Computed values

formula & space group & case & method & remark & result \\
\hline
La$_{4}$S$_{2}$TeSeH$_{4}$ & C2/m & (001)-plane biaxial strain: +1.6% & DFT-r2SCAN & without LO-TO splitting & highest phonon wavenumber at q = 0 (without LO–TO splitting) 1060 cm-1 \\
Sc$_{4}$SnO$_{2}$Se & P$\bar{6}$m2 & - & DFT-r2SCAN & - & V/N 16.0 Å³ per atom \\
CaSc$_{2}$In$_{3}$ & P4/mmm & - & vdW-DF-cx & doubtful: it includes the strain energy of another functional's geometry & formation energy from the elements -0.48 eV/atom \\
Ca$_{2}$InSbO$_{6}$ & C2/m & (100)-plane biaxial strain: -1.6% & MACE-MPA-0 (machine-learned potential) & - & V/N 12.9 Å³ per atom \\
ordered Sn$_{0.75}$Ge$_{0.25}$Se & Pm & - & r2SCAN+rVV10 & without LO-TO splitting & highest phonon wavenumber at q = 0 (without LO–TO splitting) 211 cm-1 \\
Bi$_{2}$O$_{2}$Se & I4/mmm & +4.5% [001]/[110] shear strain & PET-MAD-S 1.6 (machine-learned potential) & without LO-TO splitting & highest phonon wavenumber at q = 0 (without LO–TO splitting) 429 cm-1 \\
ordered Cs$_{1.5}$K$_{0.5}$S & P$\bar{4}$m2 & - & PET-OMAD-S (machine-learned potential) & - & V/N 40.6 Å³ per atom \\
ZrGe$_{2}$C$_{3}$ & Imm2 & - & DFT-PBEsol & - & theoretical density 5.661 g/cc; average nearest-neighbour interatomic distance 2.013 angstrom; a-axis lattice constant 3.320 angstrom; lattice parameter b 10.22 angstrom; length of lattice vector c 4.710 angstrom; mean Ge-site bond distance (CN = 4) 1.998 angstrom \\